Simulation summary

GGA-PBEsol run on Ga2BP3 (No. 156), (11-20) surface, slab thickness = 5.4 Å finished: specific surface energy = 0.83 J/m2